First-principles data

## Ru diffusion along the coincidence interface of Cu(111) with Ru(0001), 13:12 interface supercell, azimuthal rotation 16.1°, misfit strain of -2.7% and -2.7% taken up by Ru
r2SCAN results
remark: this method missed its lab check; an idealized interface
Em of the substitutional Ru–Cu vacancy pair along [-101]: 0.94 eV
Em of the substitutional Ru–Cu vacancy pair along [1-21]: 0.94 eV

## diffusion of Ru along the fcc Cu Σ5 (310)[001] symmetric tilt GB
PBEsol results
remark: the same calculation in r2SCAN missed its lab check
Em of the substitutional Ru–Cu vacancy pair along [001]: 0.99 eV
Em of the substitutional Ru–Cu vacancy pair along [1-30]: 1.25 eV
ruthenium interstitial or interstitialcy migration barrier in the [001] direction: 1.04 eV